Computed values

When a neutral arsenic vacancy (V_As) (site 3 of 3) in InAlPAs (P3m1, no. 156) (36-atom host supercell, chemical potentials taken from the elemental phases) is calculated with r²SCAN (remark: doubtful), the defect formation enthalpy ΔH_f is 4.6 eV. When a neutral silicon vacancy (V_Si) in LiNbO3-type MgSiO3 (40-atom host supercell, chemical potentials taken from the elemental phases) is calculated with PBEsol+D3(BJ) (remark: doubtful: it includes the strain energy of another functional's geometry), the defect formation enthalpy ΔH_f is 14.4 eV. We ran r²SCAN on neutral oxygen in an interstitial position (O_i) in C15 HfZn2 (24-atom cell, Zn-rich growth conditions) (remark: doubtful) and found that its defect formation enthalpy ΔH_f is -3.3 eV. When a neutral Ge vacancy in Ge (P-3m1) (36-atom cell, from the pure elements) is calculated with SevenNet-l3i5 (machine-learned potential), the defect formation enthalpy ΔH_f is 1.5 eV. Experimentally, Ge (Fd-3m) has a vacancy formation energy of 192.9 kJ/mol. We ran LAK on a neutral oxygen vacancy (V_O) (site 5 of 6) in ordered Ga1.5Al0.5O3 (Cm, no. 8) (30-atom host supercell, chemical potentials taken from the elemental phases) (remark: doubtful: it includes the strain energy of another functional's geometry) and found that its defect formation enthalpy ΔH_f is 5.4 eV. We ran PET-OMat-S (machine-learned potential) on a neutral arsenic vacancy (V_As) in KMgAs (P4/nmm, no. 129) (24-atom host supercell, chemical potentials taken from the elemental phases) and found that its defect formation enthalpy ΔH_f is 3.1 eV. We ran MACE-MPA-0 (machine-learned potential) on a neutral silicon vacancy (V_Si) (site 1 of 7) in ordered Sn0.125Si0.875 (Cm, no. 8) (32-atom cell, Si-rich growth conditions) and found that its defect formation enthalpy ΔH_f is 2.6 eV. We ran r²SCAN on a neutral lutetium vacancy (V_Lu) in cubic LuCu5 (24-atom cell, Lu-rich growth conditions) and found that its defect formation enthalpy ΔH_f is 3.5 eV. We ran optB86b-vdW on a neutral Sc-on-Al antisite in Sc2Ga2AlN5 (R-3m) (40-atom cell, from the pure elements) (remark: doubtful: it includes the strain energy of another functional's geometry) and found that its defect formation enthalpy ΔH_f is -1.0 eV. When a neutral Al vacancy (next to 3 As and 1 Sb) in GaAl3As2SbP (Pm) (32-atom cell, from the pure elements) is calculated with GGA-PBEsol, the defect formation enthalpy ΔH_f is 2.5 eV. We ran GGA-PBE on a neutral Ir-on-Ru antisite in TiRuIrAl (Cmm2) (under +3.6% of biaxial strain in the (110) plane, 32-atom cell, from the pure elements) (remark: doubtful: it includes the strain energy of another functional's geometry) and found that its defect formation enthalpy ΔH_f is -0.1 eV. We ran revTPSS on a neutral nitrogen vacancy (V_N) in half-Heusler LiZnN (48-atom host supercell, chemical potentials taken from the elemental phases) (remark: doubtful: it includes the strain energy of another functional's geometry) and found that its defect formation enthalpy ΔH_f is 2.6 eV. When the neutral sulfur self-interstitial (S_i) in Mg6SeSTe4 (C2/m, no. 12) (36-atom host supercell, chemical potentials taken from the elemental phases) is calculated with PET-OMAD-S (machine-learned potential), the defect formation enthalpy ΔH_f is 0.5 eV. When a neutral C interstitial in BaAu5 (P6/mmm) (36-atom cell, Au-rich) is calculated with r²SCAN, the defect formation enthalpy ΔH_f is 3.6 eV. We ran GGA-PBE on a neutral yttrium vacancy (V_Y) in rock-salt YN (32-atom cell, Y-rich growth conditions) and found that its defect formation enthalpy ΔH_f is 8.4 eV. We ran r²SCAN on the neutral tin self-interstitial (Sn_i) in Si3Ge2Sn (P3m1, no. 156) (+1% biaxial strain in the (0001) plane of the ordered structure, 24-atom supercell, referenced to the pure elements) (remark: doubtful: it includes the strain energy of another functional's geometry) and found that its defect formation enthalpy ΔH_f is 4.0 eV. When neutral bismuth on the sulfur site (Bi_S) in Pd3Bi2S2 (R-3m, no. 166) (28-atom host supercell, chemical potentials taken from the elemental phases) is calculated with GGA-PBEsol, the defect formation enthalpy ΔH_f is 0.7 eV. We ran GGA-PBE on a neutral nitrogen vacancy (V_N) (site 4 of 4) in ordered W0.5Mo0.5N (P3m1, no. 156) (32-atom host supercell, chemical potentials taken from the elemental phases) and found that its defect formation enthalpy ΔH_f is 1.3 eV. When neutral copper in an interstitial position (Cu_i) in ordered Si2.5Ge0.5C2 (Cm, no. 8) (30-atom host supercell, chemical potentials taken from the elemental phases) is calculated with WC (remark: doubtful: it includes the strain energy of another functional's geometry), the defect formation enthalpy ΔH_f is 3.5 eV. We ran BLYP on a neutral Pt-on-Na antisite (15-fold site) in Na4RuPtSb4 (P-1) (30-atom cell, from the pure elements) (remark: doubtful: it includes the strain energy of another functional's geometry) and found that its defect formation enthalpy ΔH_f is 1.0 eV. When a neutral chlorine vacancy (V_Cl) in RbNiCl3 (P63/mmc, no. 194) (30-atom host supercell, chemical potentials taken from the elemental phases) is calculated with r²SCAN, the defect formation enthalpy ΔH_f is 2.6 eV. We ran LDA on a neutral C interstitial in Al (Fm-3m) (36-atom cell, from the pure elements) (remark: doubtful: it includes the strain energy of another functional's geometry) and found that its defect formation enthalpy ΔH_f is 1.3 eV. When a neutral oxygen vacancy (V_O) in KO3Cl phase II (R3m, no. 160) (45-atom host supercell, chemical potentials taken from the elemental phases) is calculated with r²SCAN, the defect formation enthalpy ΔH_f is 1.1 eV. When a neutral tin vacancy (V_Sn) in ordered Sn0.125Si0.375Ge0.5 (P-43m, no. 215) (32-atom host supercell, chemical potentials taken from the elemental phases) is calculated with PET-OMat-S (machine-learned potential), the defect formation enthalpy ΔH_f is 2.3 eV. When neutral aluminum on the indium site (Al_In) in Cu2InAlO4 (P-3m1, no. 164) (32-atom host supercell, chemical potentials taken from the elemental phases) is calculated with r²SCAN+D4 (remark: doubtful: it includes the strain energy of another functional's geometry), the defect formation enthalpy ΔH_f is -4.3 eV. We ran r²SCAN on a neutral Fe vacancy in FePd (P63/mmc) (36-atom cell, Fe-rich) (remark: doubtful: it includes the strain energy of another functional's geometry) and found that its defect formation enthalpy ΔH_f is 1.0 eV. We ran revPBE+D3(BJ) on a neutral sulfur vacancy (V_S) in HgZnSSe (R3m, no. 160) (28-atom host supercell, chemical potentials taken from the elemental phases) (remark: doubtful: it includes the strain energy of another functional's geometry) and found that its defect formation enthalpy ΔH_f is 1.4 eV. We ran PBE+D3(BJ) on the neutral sulfur self-interstitial (S_i) in ordered WS0.5Se1.5 (Pmn21, no. 31) (24-atom host supercell, chemical potentials taken from the elemental phases) and found that its defect formation enthalpy ΔH_f is 2.3 eV. When a neutral carbon vacancy (V_C) in B1 ZrC (32-atom cell, C-rich growth conditions) is calculated with PET-MAD-S 1.6 (machine-learned potential), the defect formation enthalpy ΔH_f is 1.0 eV. We ran GGA-PBE on the neutral hafnium self-interstitial (Hf_i) in HfMoC (Pnma, no. 62) (24-atom host supercell, chemical potentials taken from the elemental phases) (remark: doubtful) and found that its defect formation enthalpy ΔH_f is 6.5 eV. We ran GGA-PBE on neutral hydrogen in an interstitial position (H_i) in Y2TeO6 (R-3, no. 148) (36-atom host supercell, chemical potentials taken from the elemental phases) (remark: doubtful: it includes the strain energy of another functional's geometry) and found that its defect formation enthalpy ΔH_f is 0.6 eV. When a neutral tantalum vacancy (V_Ta) in TaNbO5 (C2/m, no. 12) (28-atom host supercell, chemical potentials taken from the elemental phases) is calculated with PET-OMat-S (machine-learned potential), the defect formation enthalpy ΔH_f is 16.8 eV.